The reaction MoOF4 → MoOF3* + F* (opening one of the surface's Si-Si bonds) on dimerized Si(100)-(2×1) surface saturated with one H atom per dimer atom (supercell area of 1.18 nm²) was studied in HSE06-D3(BJ)//r²SCAN+rVV10 (remark: r2SCAN+rVV10 missed its lab check on barriers; a lower path may exist; a spin crossing wasn't calculated; a structure isn't fully relaxed; an electron probably moves on adsorption), where its ΔE‡ (from the adsorbed state) equals 1.04 eV. Within HSE06-D3(BJ)//r²SCAN+rVV10 with a ωB97M-V cluster correction, the etch step (*O)TiF3 + HF(g) + H2O(g) → *OH + H2O(g) + TiF4(g) (HF breaking the last Ti-O back bond, with H2O as the proton's relay; once the site has reacted with 2 HF; Ti in place of the reacting Si atom; the site also has a dative bond to *OH) on hydroxylated α-cristobalite SiO2(101) (4.9 OH/nm², single silanols) (in-plane cell area of 1.63 nm²) (remark: r2SCAN+rVV10 missed its lab check on barriers; a higher saddle may lie on the way; the saddle covers only a later part of the step) is found to have an activation barrier (from an intermediate) of 0.60 eV, a relative TS energy (separated reactants = 0) of -0.65 eV and an overall activation energy (maximum energy rise from any state to any later state, desorption included) of 1.81 eV.